With r2SCAN+rVV10, we obtain for AlCl3 adsorbed on hydroxylated MgO(111), with 13.1 bridging OH per nm² (intact molecule, surface coverage 1.09 nm^-2) (remark: not checked against measurements; counts from the monomer, though the vapour can be largely dimers) an adsorption energy (negative if bound) of -2.94 eV.

Calculations on a shorted KNbO3-based FeCAP (P4mm phase, (001) orientation) with Pd(001) electrodes (17 cation planes thick, ending in NbO2, fcc Pd strained to fit the film, abrupt single-domain model, planes counted from the interface that the polarization points away from) with r2SCAN+rVV10 (remark: not checked against measurements) yield an out-of-plane polar cation-anion offset in cation plane 13 of 0.11 Å, an out-of-plane polar cation-anion offset in cation plane 14 of 0.06 Å, an out-of-plane polar cation-anion offset in cation plane 15 of 0.09 Å, an out-of-plane polar cation-anion offset in cation plane 16 of 0.02 Å and an out-of-plane polar cation-anion offset in cation plane 17 of 0.12 Å.

Calculations on gaseous SeO2Cl2 (name: dichlorodioxoselenium) with ωB97M-V//ωB97X-D3(BJ) (remark: not checked against measurements) yield a vertical ionization energy of 12.11 eV, an adiabatic ionization energy of 11.43 eV, a vertical electron affinity of 2.02 eV and an anion vertical detachment energy of 4.91 eV.

With HSE06 on r2SCAN geometries, we obtain for an O atom (bonded to 1 In, 1 Ga and 1 Zn; 3.61 Å from the defect) at an O vacancy (charge +2; the missing O was bonded to 3 In and 1 Zn; nearest metals In at 2.2 Å, In at 2.2 Å, In at 2.4 Å, Zn at 2.9 Å and In at 3.6 Å) in a-In–Ga–Zn–O with cation ratio In:Ga:Zn = 2:1:1 (remark: such values missed their lab check; a learned potential made the glass; includes a lasting rearrangement of the glass) a quadrupole coupling C_Q of ¹⁷O of 4.77 MHz.

Calculations on AlMe adsorbed on hydroxylated α-Al2O3(0001), with 15.3 bridging OH per nm² (coverage 0.73 per nm², reacted: AlCH4 (with H from the surface, on O)) with ωB97M-V//r2SCAN+rVV10 (remark: not checked against measurements; other products may be lower) yield a reactive adsorption energy from the gas (negative if exothermic) of -3.78 eV.

With scalar-relativistic MP2, we obtain for the C–Br pair (neutral atoms, isolated) (lowest-lying state found, central collision (b = 0), energy in the centre-of-mass frame) (remark: not checked against measurements) a distance of closest approach (at 1 eV) of 1.373 Å, a distance of closest approach (at 3 eV) of 1.319 Å, a distance of closest approach (at 10 eV) of 1.200 Å, a distance of closest approach (at 30 eV) of 1.035 Å, a distance of closest approach (at 100 eV) of 0.807 Å and a distance of closest approach (at 300 eV) of 0.578 Å.

Calculations on MoO2Br2 on Mo(110) with 7.1 preadsorbed CH3 per nm² (simulation cell of 1.12 nm² in the surface plane) with rev-vdW-DF2 (remark: this method missed its lab check on clean surfaces; it may split as it lands) yield a change in adsorption energy from the clean surface (positive if weaker) of 2.36 eV.

With HSE06, we obtain for C14 Laves phase CaLi2 (r2SCAN lattice parameters and atomic positions) a ballistic conductance per area (across the (0001) plane) of 0.509 ×10¹⁵ S/m², a ballistic conductance per area (across the (10-10) plane) of 0.611 ×10¹⁵ S/m², a ballistic conductance per area (across the (11-20) plane) of 0.623 ×10¹⁵ S/m² and a ballistic conductance per area (across the (10-11) plane) of 0.603 ×10¹⁵ S/m².

With ωB97X-D3(BJ), we obtain for gaseous WO2F2⁻ (doublet, anion of: difluorodioxotungsten) a W-O distance (center to ligand) of 1.731 Å, a W-F distance (center to ligand) of 1.952 Å, a F-W-F angle of 82 degrees, a smallest F-W-O angle of 114 degrees, a largest F-W-O angle of 115 degrees and a O-W-O angle of 114 degrees.

Calculations on B at the Mo(110)/β-Si3N4(0001) coincidence interface (1.05 nm² of interface per solute atom, surface cell ratio 15:2, relative rotation 19.5°, residual Si3N4 strain 3.6% / 1.5%) with RPBE (remark: the same calculation in r2SCAN missed its lab check; an idealized interface, with no sites tried inside the Si3N4; the fracture surfaces are metastable; includes a transfer of charge that parted faces wouldn't have) yield a Rice-Wang change in the work of separation per solute atom (negative if embrittling) (solute on the Si3N4 fracture surface) of -1.66 eV.

With PBEsol on HSE06 geometries, we obtain for an oxygen self-interstitial adjacent to an oxygen self-interstitial in α-quartz silica [#154] (charge -1, spin 1/2, about C1 symmetry, nucleus: O with 2 Si at 1.61 to 1.64 Å, 2.42 Å from the atom with the most spin) an isotropic ¹⁷O hyperfine coupling a of -1.18 MHz, an axial ¹⁷O hyperfine coupling b (A∥ = a + 2b) of -5.36 MHz, a quadrupole coupling eQVzz/h of ¹⁷O of -5.26 MHz and a net spin on the atom (in its Voronoi cell) of 0.030 electrons.

Calculations on the reaction Ru(CH2CHCHCH2)(PhEt)* → Ru(cyclo[C(CHCH3)CHCHCHCHCH])(CH2CHCHCH2)* + H* on Ru(0001) precovered with 3.8 NH per nm² (1.59 nm² cell, PhEt: ethylbenzene) with harmonic transition-state theory on r2SCAN+rVV10//rev-vdW-DF2 (remark: the same calculation in rev-vdW-DF2 missed its lab check on clean surfaces' barriers; may be too fast, as any rise to the separated fragments isn't counted) yield a log10 of the forward rate constant in s⁻¹ (200 °C) of 13.0, a log10 of the forward rate constant in s⁻¹ (300 °C) of 13.1, a log10 of the forward rate constant in s⁻¹ (400 °C) of 13.1 and a log10 of the reaction probability per collision from the gas (300 °C, if the layer doesn't block it) of 0.0.

With PBE0-D3(BJ), we obtain for the gas-phase reaction [Y(NCO)3]2 → 2 Y(NCO)3 (remark: not checked against measurements; the dimer is a loose pair) a dissociation enthalpy at 298 K of 224.0 kJ/mol and a reaction entropy at 298 K and 1 bar of 188 J/(mol K).

With r2SCAN+rVV10, we obtain for a surface Rh atom (bonded to 9 Rh, and to Cl of the adsorbate; level with the adsorbate-free surface's top heavy atom; one of 3 alike) beside the adsorbed product of the step AlCl3 → AlCl2* + Cl* on bare Rh(111) (coverage 1.01 per nm²) (remark: the product may have lower forms) a shortest bond length Rh-Rh of 2.62 Å, a longest bond length Rh-Rh of 2.75 Å and a bond length Rh-Cl (to the adsorbate) of 2.43 Å.

Calculations on Zr in place of Nb at the 180° domain wall on (11-20) in R3c LiNbO3 (the Y wall, charge -1, defect at (0.5, 0.5, 0.5) of the non-polar parent's rhombohedral cell, one defect per 82 Å² of wall) with r2SCAN on r2SCAN+rVV10 geometries (remark: not checked against measurements; uncorrected for its images' field, which can attract the wall) yield a binding energy to the wall (positive if they attract) of 0.106 eV and a size of its energy difference between the two domains of 0.001 eV.

Calculations on Nb-doped β-Ga2O3 (C2/m, 2.5% of Ga sites substituted, 9.5×10²⁰ cm⁻³) (ordered array of neutral impurities, 6 nearest-neighbor O, pure host's r2SCAN lattice, local symmetry C_s, spin-orbit coupling neglected) with TASK on r2SCAN geometries (remark: not checked against measurements; its carriers are neither clearly free nor bound) yield a shift on doping of the lowest level into which the conduction band edge splits (majority spin) of -0.139 eV, a spectral weight of the lowest level into which the conduction band edge splits (majority spin) of 9 %, a shift on doping of the second-lowest level into which the conduction band edge splits (majority spin) of 0.060 eV and a spectral weight of the second-lowest level into which the conduction band edge splits (majority spin) of 88 %.

Calculations on dissociative electron attachment to gas-phase SeCl(NCO) yielding Cl⁻ and Se(NCO) with CCSD(T)//ωB97X-D3(BJ) (remark: not checked against measurements) yield a thermochemical threshold energy at 0 K of -1.06 eV.

Calculations on the dissociation of Al(CH3CH(CH2)CH3)3Cl* into Al(CH3CH(CH2)CH3)2Cl* and CH3CH(CH2)CH3* on Al/Rh-terminated RhAl(110) with RPBE//rev-vdW-DF2 (remark: this method puts whole depositions too far uphill; an adsorbate has partly split) yield a reaction energy (each species adsorbed separately) of -0.71 eV.

With r2SCAN + spin-orbit coupling + Boltzmann transport with a constant mean free path, we obtain for PdSnY [#62] (relaxed using the r2SCAN functional, b the shortest axis and c the longest) (remark: not checked against measurements) a transverse orbital magnetoresistance Δρ/ρ (averaged over three axes, with field times mean free path at 100 T nm) of 3.1 %, a transverse orbital magnetoresistance Δρ/ρ (averaged over three axes, with field times mean free path at 1000 T nm) of 59 %, a longitudinal orbital magnetoresistance Δρ/ρ (averaged over three axes, with field times mean free path at 100 T nm) of 1.3 % and a longitudinal orbital magnetoresistance Δρ/ρ (averaged over three axes, with field times mean free path at 1000 T nm) of 21 %.

With HSE06 on r2SCAN geometries, we obtain for a Zn atom (bonded to 5 O; to 4 O without the defect; 3.11 Å from the defect) at interstitial H (charge -1; as H on metal; nearest metals In at 1.8 Å, In at 1.9 Å, Zn at 3.1 Å, In at 3.3 Å and Ga at 3.3 Å) in a-In–Ga–Zn–O with cation ratio In:Ga:Zn = 4:1:1 (remark: such values missed their lab check; a learned potential made the glass; usually not the lowest form at this charge) a quadrupole coupling C_Q of ⁶⁷Zn of 33.8 MHz.

With rev-vdW-DF2, we obtain for Cu self-diffusion along the coincidence interface of Cu(111) with two sheets of 2H-MoS2 (19:12 supercell match, relative rotation 6.6°, with the strain (-0.2% and -0.2%) applied to MoS2) (remark: the same calculation in r2SCAN missed its lab check; an idealized interface) an activation energy including any defect formation (along [-101]) of 1.14 eV, an activation energy including any defect formation (along [1-21]) of 1.14 eV and an activation energy in the easiest direction minus the bulk's of -0.70 eV.

With HSE06 on r2SCAN+rVV10 geometries, we obtain for a 5-layer stack of MoS2 in AbA BaB AcA CaC AcA stacking (bottom-up stacking notation, uppercase anions) (remark: not checked against measurements) a calculated band gap of 1.51 eV.

With PBEsol on r2SCAN geometries, we obtain for Cu migration by the interstitial mechanism in HfC [Fm-3m] (remark: not checked against measurements) a migration barrier (in all three dimensions) of 1.51 eV and a solution energy at the highest saddle (against bulk Cu) of 7.05 eV.

With PBE0-D3(BJ) on r2SCAN+rVV10 geometries, we obtain for the reaction Si-N + NH3 → Si-NH2 + H-N of one molecule with one Si-N bond in amorphous Hf2Si2O5N2 (at one 1.78 Å bond picked for a low transition state and for a low product, with the attacked Si bonded to 3 O and 1 N, and the leaving N to 3 Si at angles of 116° and 120° to the bond) (remark: a learned potential made the glass) a calculated gap of the cell at Γ (before the molecule comes) of 4.96 eV, a calculated gap of the cell at Γ (with the molecule beside it, before it reacts) of 4.99 eV, a calculated gap of the cell at Γ (at the transition state) of 4.97 eV and a calculated gap of the cell at Γ (in the product) of 5.07 eV.

With PBE0-D3(BJ)//ωB97X-D3(BJ), we obtain for the gas-phase DEA channel Ru(OAc)2 + e⁻ → Ru(OAc)⁻ + OAc (remark: not checked against measurements) a thermochemical threshold energy at 0 K of 3.44 eV.

Calculations on the gas-phase reaction Al(nBu)Cl2 → AlHCl2 + C4H8 (C4H8: 1-butene) with transition-state theory on CCSD(T)//PBE0-D3(BJ) (remark: not checked against measurements) yield a log10 of the high-pressure rate constant in s⁻¹ (200 °C) of -2.8, a log10 of the high-pressure rate constant in s⁻¹ (300 °C) of 0.0 and a log10 of the high-pressure rate constant in s⁻¹ (400 °C) of 2.0.

Calculations on the vanadium substitutional V_Hf in free-standing ML 1T-HfS2 with HSE06 (remark: such sites, shapes and spins missed their lab check) yield a net spin moment (charge +2) of 1 μB, a distance from the V atom to its nearest neighbour, S (charge +2) of 2.18 Å, a Bader charge of the V atom (charge +2) of 1.65 e, a distance from the V atom to its nearest neighbour, S (charge +1) of 2.31 Å, a Bader charge of the V atom (charge +1) of 1.53 e and a net spin moment (charge 0) of 1 μB.

Calculations on fluorine incorporated on the carbon sublattice adjacent to boron incorporated on the silicon sublattice in 4H-silicon carbide (energetically preferred configuration in each charge state) with r²SCAN (remark: not checked against measurements) yield a lowest principal value of the elastic dipole (positive if it expands the crystal) (charge +2, Fermi level at the valence band top) of -10.7 eV, a middle principal value of the elastic dipole (positive if it expands the crystal) (charge +2, Fermi level at the valence band top) of -5.5 eV and a highest principal value of the elastic dipole (positive if it expands the crystal) (charge +2, Fermi level at the valence band top) of 6.6 eV.

Calculations on the reaction H* + H* → H2(g) (recombinative desorption) at two bonded surface atoms (Ga-H and N-H) on otherwise clean Al0.5Ga0.5N(10-10) (1.27 nm² cell) with rev-vdW-DF2//r2SCAN+rVV10 (remark: not checked against measurements; one random arrangement of the alloy) yield a reaction energy (to the separated products) of 1.73 eV, a reaction energy (to the adsorbed products, before desorption) of 1.61 eV and a desorption energy of the gaseous product of 0.12 eV.

Calculations on solid W(C3H5N)(MeCN)Cl4 (C3H5N has SMILES C=CC[N-2]) (molecular crystal, space group P21, 2 formula units per primitive cell, an ordered model of a disordered crystal) with PBE0-D4//rev-vdW-DF2 (remark: the same calculation in rev-vdW-DF2 missed its lab check on differences between like compounds; melting and decomposition are ignored; this method overstates metal-organics' vapor pressures, on average over tenfold; a free molecule has an imaginary mode) yield a log10 of the vapor pressure in Pa (25 °C) of -5.4, a log10 of the vapor pressure in Pa (125 °C) of 0.4, a log10 of the vapor pressure in Pa (175 °C) of 2.3, a log10 of the vapor pressure in Pa (225 °C) of 3.9 and a sublimation temperature at a vapor pressure of 1 Torr of 442 K.

With r2SCAN+rVV10, we obtain for Cl_Se in free-standing monolayer 2H-WSe2 under 2% biaxial tensile strain (remark: depends on the cell's size; a carrier spreads over the cell; such values missed their lab check) a transition level above valence band (+1/0) of 1.03 eV, a transition level below conduction band (+1/0) of 0.42 eV and a transition level relative to the vacuum level (+1/0) of -4.41 eV.

With LDA, we obtain for antipolar orthorhombic (Pbca) ZrO2 with Y on 12.5% of the cation sites and compensating vacancies on 3.12% of the O sites, with the dopants clustered on neighbouring sites (no external stress, supercell composition Zr28Y4O62) a shortest edge of the pseudocubic cell of 5.042 Å, a middle edge of the pseudocubic cell of 5.096 Å and a longest edge of the pseudocubic cell of 5.194 Å.